Crystal  Space group  System  lab value  Method  Remark  Result
GaPSSe3  P1, No. 1  Te replacing S, 1 in 6  -  r²SCAN-L  -  calculated largest spacing between adjacent energy levels near the Fermi level 1.670 eV; calculated ε(lowest unoccupied) − ε(highest occupied) 1.670 eV
CdSiN2  Pna2_1, No. 33  O replacing N (site 2 of 2), 1 in 16  -  r2SCAN  -  a 5.372 angstrom; unit cell dimension b 6.763 angstrom; c 5.274 angstrom; mean distance between the dopant and its 2 nearest neighbours 1.739 angstrom; relative change in volume per atom 1.050 %
ScPt2Sn  P6_3/mmc, No. 194  Ga replacing Sn, 1 in 8  -  HISS  -  average DOS within approximately ±0.4 eV of the Fermi level 0.323 states/eV per atom
Ir3Ni4  I4/mmm, No. 139  -  -  PET-OMat-S (machine-learned potential)  -  mean atomic volume 12.5 A^3/atom
RaPtBr3Cl3  Cm  -  -  HSE06  -  calculated bandgap 2.47 eV
NbAl4  Cm  -  -  r2SCAN  -  mean atomic volume 16.8 A^3/atom
pyrite-type GeN2  Pa-3  (110) surface, 9.9 Å film  -  TPSS  doubtful: it includes the strain energy of another functional's geometry  surface energy γ 2.34 J m-2
Hf3N2O3  Cmc2_1, No. 36  C replacing N (3-fold site), 1 in 8  -  LDA  doubtful: it includes the strain energy of another functional's geometry  ΔE_sub 5.75 eV
HfCoAl2  P4/mmm, No. 123  -  -  HSE12s  -  average DOS within approximately ±0.4 eV of the Fermi level 0.346 states/eV per atom; DOS spin polarization near EF -8.87 %; largest on-site spin moment 1.890 μ_B
Nb2Co3Zn2  R-3m, No. 166  -  -  PBEsol  without LO-TO splitting  ω_max(Γ) 266 cm-1
BaSrMgIn  F-43m, No. 216  -  -  HSE06  -  average DOS within approximately ±0.4 eV of the Fermi level 0.687 states/eV per atom
CaLaBi6  P4/mmm, No. 123  -  -  optPBE-vdW  doubtful  average DOS within approximately ±0.4 eV of the Fermi level 0.615 states/eV per atom
sinoite (Si2N2O)  -  Nb replacing Si, 1 in 16  -  PBEsol  -  calculated largest spacing between adjacent energy levels near the Fermi level 2.828 eV; calculated ε(lowest unoccupied) − ε(highest occupied) 0.440 eV
In2Ga2AlN5  C2, No. 5  (100)-oriented surface, 3.7 Å film  -  r2SCAN  -  ionisation energy 5.38 eV
Pb6STe5  P-3m1, No. 164  (10-10)-oriented surface, 11.7 Å film  -  PBEsol  -  CBM depth below vacuum 4.21 eV
CuZnTe2  P3m1, No. 156  (11-20)-oriented surface, 8.3 Å film  -  r²SCAN+rVV10  -  calculated bandgap 0.00 eV
Ta5Ga2C3  R-3m, No. 166  Li replacing Ga, 1 in 8  -  PBEsol  -  average DOS within approximately ±0.4 eV of the Fermi level 0.321 states/eV per atom
Fe3Ni2  Pmna, No. 53  -  Fe0.60Ni0.40 (alloy, Fm-3m): shear modulus 72 GPa (paramagnetic-state modulus)  PET-OMat-S (machine-learned potential)  -  G_Hill 59.94 GPa; Hill Young's modulus EH 161.1 GPa; ν (Hill average) 0.344; polycrystalline longitudinal elastic wave velocity vl 5.511 km s⁻¹; transverse sound velocity vt of the polycrystalline aggregate 2.688 km s⁻¹; Debye temperature ΘD from the average sound velocity 399.4 K
Ru4IrNiAl4  P4mm, No. 99  (110)-oriented surface, 8.3 Å film  -  r2SCAN  -  average DOS within approximately ±0.2 eV of the Fermi level 0.917 states/eV per atom
Ni3AgSn3  Cm, No. 8  (010)-oriented surface, 6.1 Å film  -  HSE06  doubtful: it includes the strain energy of another functional's geometry  surface energy γ 1.00 J m-2
Ag3Ga2  -  (0001) film, about 11 Å thick, with Al for the outermost Ga  -  HSE06  doubtful: the cells may differ in a second way, such as a distortion that only some of them made, so their differences needn't come from the stated change  average DOS within approximately ±0.2 eV of the Fermi level 0.238 states/eV per atom
HPbOI  Pnma  (010) surface, 4.2 Å film  -  vdW-DF-C09  -  ionisation energy 5.40 eV
La12InSn3  P4/mmm, No. 123  Al replacing Sn (site 1 of 2), 1 in 6  -  PBEsol  -  average DOS within approximately ±0.4 eV of the Fermi level 1.174 states/eV per atom
NbOBr2  C2, No. 5  -  -  HSE06+D3  -  calculated bandgap 1.89 eV